Simulation summary

- LuSc2Hf6 (Cmcm): r2SCAN meta-GGA volume per atom 23.2 A^3/atom
- Ca2AcP2 (I4/mmm): r2SCAN meta-GGA E_form -1.33 eV atom⁻¹
- TaI2Cl2 (Immm), gap: G0W0, wavelength: 450, thickness: 500: r²SCAN+rVV10 with independent particles and G0W0's gap, at long wavelengths static refractive index in the independent-particle approximation 2.35, static birefringence Δn (IPA) 0.220
- cesium thorium uranium oxide (Cs2ThU3O12) (R-3m): r2SCAN meta-GGA volume per atom 20.1 A^3/atom
- CrV2O5 (Cc): r²SCAN+U theoretical density 4.78 g cm⁻³, formation energy ΔEcp relative to the most competing phases -5 meV/atom
- MoPO4 (Cmcm): r²SCAN+U E_form -2.34 eV atom⁻¹
- K2AgBi (Cmcm): HSEsol theoretical Eg (direct) 1.57 eV, theoretical density 4.69 g cm⁻³, formation energy ΔEcp relative to the most competing phases -23 meV/atom
- Li2EuGeO4 (I-42m): r²SCAN+U, with Eu²⁺ and U = 5 eV electronic band gap from Hubbard-corrected r2SCAN with 4f states included 2.15 eV